| Formula | Symmetry | Case | Functional | Remark | Result |
|---|---|---|---|---|---|
| F_O defect in a-In-Ga-Zn-O with a cation ratio of In:Ga:Zn = 10:1:1 | - | at an O site with original In–O bond lengths of 2.09, 2.15, 2.26 and 2.42 Å | HISS | a learned potential made the glass; not checked against measurements; one site in one model | Fermi level, counted upwards from the conduction band minimum, at which the ion takes two electrons and parts into a neutral O vacancy and a distant ion (charge +1) 0.43 eV |
| Ir(111) with one fcc-bound O atom per four top-layer Ir atoms (2×2 periodicity) | - | Cl atom (bonded to 2 Ir of the surface) of reacted SiMe2Cl2 (split into C2H6ClSi (on Ir and O) and Cl (on Ir)), at a coverage of 0.98/nm² | RPBE ΔSCF on r2SCAN+rVV10 geometries | its lab check passed, but had no case like this; other products may be lower | core-level Cl 2p3/2 binding energy (from the Fermi level, calibrated to one measured line) 198.24 eV |
| free-standing 2H-WSe<sub>2</sub> ML with Ru at one W site and an H atom adsorbed beside it | - | - | rev-vdW-DF2 | the same atoms are lower as another defect; such values missed their lab check | transition level above valence band (+1/0) 0.60 eV; transition level below conduction band (+1/0) 1.00 eV; transition level relative to the vacuum level (+1/0) -4.72 eV; transition level above valence band (0/-1) 1.30 eV; transition level below conduction band (0/-1) 0.30 eV; transition level relative to the vacuum level (0/-1) -4.01 eV |
| V_Ga near the interface of SiO<sub>2</sub> on polar GaN surfaces | - | at a depth of 3.3 Å in GaN, measured from interface 1 between its Ga face (0001) and SiO<sub>2</sub> | TASK | one site in one model; shallow levels aren't counted; the defect moves or rebonds away from this site | stable charge with the Fermi level at the VBM of GaN 3 e; stable charge with the Fermi level at the CBM of GaN -3 e |
| amorphous indium gallium zinc oxide with an atomic ratio of In:Ga:Zn = 2:3:1 | - | Ga atom (bonded to 5 O; 3.96 Å from the defect) at an O vacancy holding one H (charge -1; as H on metal; the missing O was bonded to 2 In, 1 Ga and 1 Zn; nearest metals In at 1.7 Å, Zn at 2.2 Å, Ga at 2.3 Å, In at 3.1 Å and Ga at 3.4 Å) | HSE06 on r2SCAN geometries | such values missed their lab check; a learned potential made the glass; it may ionize in a larger cell; metals trap two of the electrons, and in HSE06 such forms are almost never as stable as charge +1 | quadrupole coupling C_Q of ⁷¹Ga -10.5 MHz |
| β-Ga2O3 | C2/m | Sn on Ga's site next to a vacancy of Ga, charge -1, spin 1/2, on the Ga site with 4 O at a mean 1.84 Å and the Ga site with 4 O at a mean 1.84 Å, about Cs symmetry, nucleus: Ga with 4 O at 1.83 to 1.86 Å, 4.28 Å from the atom with the most spin | HSE | this charge is never the stable one; the isotropic part lacks core polarization | isotropic ⁶⁹Ga hyperfine coupling a -4.43 MHz; axial ⁶⁹Ga hyperfine coupling b (A∥ = a + 2b) 0.29 MHz |
| Ge dangling bond (backed by three Si) with added OH near the interface of SiO2 on relaxed Si0.75Ge0.25(001) | - | z = 0.6 Å into Si<sub>0.75</sub>Ge<sub>0.25</sub>, with z = 0 at interface 2 | HSE | one site in one model; the passivant doesn't stay bonded at the defect; the defect moves or rebonds away from this site; its rebonding leaves an atom further out short of a bond; its depth differs with its charge | net spin moment (charge state -1) 1 μB; largest Hirshfeld spin of one atom, on Ge (charge state -1) 0.48 μB |
| hydroxylated monoclinic HfO2(-111), with 2.3 terminal OH and 2.3 bridging OH per nm² | - | C atom (bonded to 3 H and C; one of 6 alike) of intact adsorbed Mo(NtBu)2(NMe2)2, coverage 0.57 per nm² | HSE06 ΔSCF on r2SCAN+rVV10 geometries | its lab check passed, but had no case like this | core-level C 1s binding energy (from the vacuum level of the adsorbate-free surface, calibrated to one measured line) 289.84 eV |
| Ge4SeS3 | P-1 | Mo on Ge's site, an ordered alloy, on the 2i site with 3 S neighbours at a mean 2.44 Å | DD-RSH-CAM | - | distance from the Mo atom to its nearest neighbour, S (charge -2) 2.43 Å; displacement of the Mo atom from the lattice site (charge -2) 0.86 Å |
| β-Si<sub>3</sub>N<sub>4</sub>(0001) (6.0 NH<sub>2</sub>/nm², 6.0 NH/nm²) | - | C atom (in C6H18N3Ti; bonded to 3 H and N; one of 6 alike) of the adsorbed product of the step N-H* + Ti(NMe2)4 → N-Ti(NMe2)3* + HNMe2, at a coverage of 0.67/nm² | PBEsol ΔSCF on r2SCAN+rVV10 geometries | not checked against measurements; the product may have lower forms | core-level C 1s binding-energy shift (relative to C bonded to 3 H and N in gaseous Ti(NMe2)4, a mean over 8 such atoms) -0.91 eV |
| substitutional fluorine impurity (F_O) in an amorphous oxide of In and Zn in the atomic ratio 1:1 | - | on the O site with neighbors Zn (1.93 Å), Zn (1.95 Å), In (2.05 Å) and Zn (2.18 Å) in the pristine host | HISS | a learned potential made the glass; not checked against measurements; one site in one model | Fermi level, counted upwards from the conduction band minimum, at which the ion takes two electrons and parts into a neutral O vacancy and a distant ion (charge +1) 0.15 eV |
| metathesis reaction W(CH<sub>3</sub>)<sub>6</sub> + BH<sub>3</sub> → WH(CH<sub>3</sub>)<sub>5</sub> + BH<sub>2</sub>CH<sub>3</sub> in the gas phase | - | - | transition-state theory with Eckart tunneling on ωB97M-V//ωB97X-D3(BJ) (ωB97X-V for some structures) | not checked against measurements; overstated, as the saddle lies below the reactants | log10 of the rate constant in cm³ molecule⁻¹ s⁻¹ (100 °C, high-pressure limit) -13.0; log10 of the rate constant in cm³ molecule⁻¹ s⁻¹ (200 °C, high-pressure limit) -13.0; log10 of the rate constant in cm³ molecule⁻¹ s⁻¹ (300 °C, high-pressure limit) -13.0; log10 of the rate constant in cm³ molecule⁻¹ s⁻¹ (400 °C, high-pressure limit) -12.9 |